Simulation summary

CrNaP2O7 (P21/c)
functional: r2SCAN+U
average QTAIM charge of Na: 0.91 e
average QTAIM charge of Cr: 2.02 e
average QTAIM charge of P: 3.89 e
average QTAIM charge of O: -1.53 e

K3AsSe3 (P213)
functional: r2SCAN+rVV10
average QTAIM charge of K: 0.80 e
average QTAIM charge of As: 0.46 e
average QTAIM charge of Se: -0.95 e

Ga3Co2Mg3 (Pnma)
functional: r2SCAN
average QTAIM charge of Mg: 1.56 e
average QTAIM charge of Co: -1.10 e
average QTAIM charge of Ga: -0.83 e

ordered YIn0.5Al0.5 (P4/mmm)
functional: r2SCAN
average QTAIM charge of Y: 1.37 e
average QTAIM charge of In: -1.33 e
average QTAIM charge of Al: -1.41 e

La4Mg5Sn6 (Cmc21)
functional: r2SCAN
average QTAIM charge of La: 1.44 e
average QTAIM charge of Mg: 1.46 e
average QTAIM charge of Sn: -2.17 e

diopside-type MgCaGe2O6
functional: r2SCAN
average QTAIM charge of Ca: 1.60 e
average QTAIM charge of Mg: 1.78 e
average QTAIM charge of Ge: 2.45 e
average QTAIM charge of O: -1.38 e

inverse spinel Co2NiO4 (Imma)
functional: r2SCAN+U
average QTAIM charge of Ni: 1.33 e
average QTAIM charge of Co: 1.51 e
average QTAIM charge of O: -1.09 e

C6H18Cl4N2Pd (P-1)
functional: r2SCAN+rVV10
average QTAIM charge of N: -1.12 e
average QTAIM charge of H: 0.18 e
average QTAIM charge of Pd: 0.68 e
average QTAIM charge of C: 0.11 e
average QTAIM charge of Cl: -0.57 e

V2PuPbO8 (C2/m)
functional: r2SCAN+U
average QTAIM charge of Pb: 1.56 e
average QTAIM charge of Pu: 2.60 e
average QTAIM charge of V: 2.28 e
average QTAIM charge of O: -1.09 e

ordered PbSe0.2S0.8 (C2/m)
functional: r2SCAN+rVV10
average QTAIM charge of Pb: 1.03 e
average QTAIM charge of Se: -0.95 e
average QTAIM charge of S: -1.05 e

Zn2Cu3La (P6/mmm)
functional: r2SCAN
average QTAIM charge of La: 1.43 e
average QTAIM charge of Cu: -0.40 e
average QTAIM charge of Zn: -0.12 e

Fe3Ca3N5 (P-1)
functional: r2SCAN
average QTAIM charge of Ca: 1.47 e
average QTAIM charge of Fe: 1.23 e
average QTAIM charge of N: -1.62 e

ZnP2 (Pna21)
functional: r2SCAN
average QTAIM charge of Zn: 0.65 e
average QTAIM charge of P: -0.33 e

NaNbF5 (C2/c)
functional: r2SCAN
average QTAIM charge of Na: 0.92 e
average QTAIM charge of Nb: 2.73 e
average QTAIM charge of F: -0.73 e

C24H42As2Cl2Pd (P-1)
functional: r2SCAN+rVV10
average QTAIM charge of Pd: 0.33 e
average QTAIM charge of C: -0.11 e
average QTAIM charge of As: 0.98 e
average QTAIM charge of H: 0.04 e
average QTAIM charge of Cl: -0.58 e

InCu3Se4 (I-42m)
functional: r2SCAN
average QTAIM charge of Cu: 0.48 e
average QTAIM charge of In: 1.10 e
average QTAIM charge of Se: -0.64 e